First-principles data

formula & space group & method & mean atomic volume [Å³ per atom] \\
\hline
CaYRh2Ga & Imm2 & r2SCAN & 20.1 \\
FeRh2Zn & Fm-3m & r2SCAN & 13.2 \\
Ru4MnV3 & Pmmm & r2SCAN & 13.4 \\
La2ScCu & P4mm & r2SCAN & 27.0 \\
AlMgAc3S7 & P6_3 & r2SCAN & 24.9 \\
In3ZnLa2 & Cm & r2SCAN & 26.9 \\
Ag4Cu3 & I4/mmm & r2SCAN & 14.8 \\
HgKRbBr4 & P2_1/m & r²SCAN+rVV10 & 35.3 \\
Al2Ba3Se6 & C2/c & r²SCAN+rVV10 & 30.0 \\
MnNiCuO4 & Imma & r²SCAN+U & 10.2 \\
CoMoSrP2 & I-4m2 & r2SCAN & 18.5 \\
Ir4Rh2RuFe & P4/mmm & r2SCAN & 13.8 \\
Th2Cs2Se5 & Cmce & r²SCAN+rVV10 & 32.4 \\
(H3O)PF6 & P-1 & r²SCAN+rVV10 & 9.1 \\
IrMnAgO6 & P-31c & r2SCAN & 11.3 \\
IrRuY2 & P4/mmm & r2SCAN & 19.7 \\
calcium amidoborane & C2 & r²SCAN+rVV10 & 8.0 \\
Er2LaK3Se6 & C2/m & r²SCAN+rVV10 & 29.2 \\
CoCuSn4 & P4/mmm & r2SCAN & 20.7 \\
RhNi3La2Ge4 & P-4m2 & r2SCAN & 17.4 \\
Ba2RhPtGa & P4/nmm & r2SCAN & 29.5 \\
CuGdKS3 & Cmcm & r2SCAN & 24.2 \\
InNa2SbSe4 & P2/m & r²SCAN+rVV10 & 24.6 \\
RhAgBr4 & C2/m & r²SCAN+rVV10 & 25.2 \\